Computed values

Q: What does RPBE at r2SCAN's lattice give for N_{O}-Sc_{Hf} in orthorhombic hafnium dioxide in Pca21 (C1-symmetric defect at the 3-fold O site, q = +1)?
A: The length of the defect's N-O bond is 1.411 Å.

Q: What does RPBE at r2SCAN's lattice give for N on O's site next to Sc on Hf's site in HfZrO4 in Pc (polar orthorhombic phase, Hf and Zr in alternate (001) planes, charge +1, at a 3-fold site of O, C1 symmetry)?
A: The length of the defect's N-O bond is 1.404 Å.

Task: estimate the HSE06 at r2SCAN's lattice result for Mg_{Al}-N_{O} in α-aluminium oxide (charge state +1, C1 symmetry).
Answer: length of the defect's N-O bond 1.415 Å and mean Mg–O distance (defect Mg to 2 O neighbours) 1.886 Å

Q: What does DFT (r2SCAN) give for N on O's site next to a vacancy of Zn in wurtzite ZnO in P63mc (charge +1, C1 symmetry) (remark: the defect's name may not fit its relaxed structure)?
A: The length of the defect's N-O bond is 1.241 Å and the total magnetic moment (spin contribution) is 2 Bohr magnetons.

Task: estimate the DFT (r2SCAN) result for N_{O}-Si_{Zr} in m-zirconium oxide (C1-symmetric defect at the 3-fold O site, q = +2).
Answer: length of the defect's N-O bond 1.371 Å, mean Si–O distance (defect Si to 3 O neighbours) 1.718 Å and total magnetic moment (spin contribution) 1 Bohr magnetons

Task: estimate the DFT (r2SCAN) result for N on O's site next to Ti on In's site in bixbyite In2O3 in Ia-3 (charge +2, C1 symmetry).
Answer: length of the defect's N-O bond 1.508 Å and total magnetic moment (spin contribution) 0 Bohr magnetons

Task: estimate the HSE06 at r2SCAN's lattice result for Mg_{Sc}-N_{O} in cubic scandium(III) oxide (charge state +1, C1 symmetry).
Answer: length of the defect's N-O bond 1.383 Å and mean Mg–O distance (defect Mg to 4 O neighbours) 2.051 Å